Simulation summary

According to r2SCAN with HSE06 band edges, NiSi$_2$ on N-terminated diamond(001) (remark: this method failed its lab check) has an n-SBH of 3.32 eV and a p-SBH of 1.97 eV. At the r2SCAN+rVV10 level, cubic La$_2$O$_3$(110) covered by Mg(10$\bar{1}$1) shows a shortest interatomic distance across the interface of 1.95 angstrom and a dipole-induced potential shift at the interface of 2.40 eV. At the r2SCAN+rVV10 level, GaSe(0001) (P6$_3$/mmc) covered by TaB$_2$(10$\bar{1}$2) (remark: this method failed a lab check: work of separation) shows a separation work of 0.98 J/m2. At the r2SCAN level, interfacial Te_Si in the C49-TiSi$_2$(010)/Si(001) contact (at a coverage of 1.69 × 10¹⁴ atoms cm⁻²) (remark: the contact is strongly strained; a lone dopant may differ; an idealized interface; this method failed its lab check) shows an energy on the substitutional site in the interior of Si relative to the main interface site of 2.59 eV, a relative energy ΔE (Si site, Si atomic layer 6, main interface site = 0) of 2.62 eV, an E$_{rel}$ (substitutional, Si atomic layer 3, main interface site = 0) of 1.76 eV, a total energy with the impurity replacing Si in the first atomic layer of Si minus that with it at the main interface site of 0.94 eV, a ΔE (Si-substitutional, 1st atomic layer of C49-TiSi$_2$, vs. main interface site) of 0.00 eV and an E(X_Si, bulk C49-TiSi$_2$) − E(main interface site) of 3.40 eV. At the r2SCAN+rVV10 with HSE06 band edges level, TaSe$_3$(10$\bar{1}$)/rhombohedral GeTe(11$\bar{2}$0) (remark: this method failed a lab check: a barrier's change between two metals on one substrate) shows an n-SBH of 0.79 eV. At the r2SCAN+rVV10 with HSE06 band edges level, Cr(100)/NiO(100) (remark: this method failed a lab check: a barrier's change between two metals on one substrate) shows an n-SBH of 1.59 eV and a p-SBH of 3.04 eV. According to r2SCAN, the HfO$_2$/largely disordered LaOs interface, interfacial oxygen 7 nm⁻² (remark: a learned potential made the glass; this method failed its lab check) has an EWF of 3.619 eV. At the r2SCAN with HSE06 band edges level, Nb$_2$Se$_3$ on AlGaN$_2$(000$\bar{1}$) (remark: this method failed its lab check) shows an n-SBH of 2.93 eV and a p-SBH of 1.26 eV.